First-principles data

| formula | symmetry | theory | average electron effective mass [mₑ] |
|---|---|---|---|
| MgPb4SeTe4 | #12 | PBEsol | 0.18 |
| CaCu2GeS4 | #23 | HSE06 | 0.27 |